Computed values

Within r²SCAN+rVV10, the (110) surface plane of strontium cadmium oxide Sr3CdO (P4/mmm) is found to have a surface energy of 0.6 J/m².